{"formula": "Na2NiVF7", "sg": "Imma", "case": "neutral V vacancy, 44-atom cell", "xc": "HSE06", "remark": "not the ground state", "mean outward displacement of first-shell atoms from the defect site [Å]": 0.598, "largest displacement of a host atom [Å]": 1.068}
{"formula": "SrAuBi", "sg": "No. 194", "case": "V_Sr (q = 0) defect, 24-atom cell, from the pure elements", "xc": "HSE06", "remark": "doubtful: it includes the strain energy of another functional's geometry", "E_f [eV]": 3.4}